GGA-PBEsol predicts that In2AlGa5P6Sb2 [Cm] has an energy of mixing ΔE_mix (reference states: InGa3P3Sb and InAl3P3Sb, both in space group P3m1) of 13.62 meV per atom.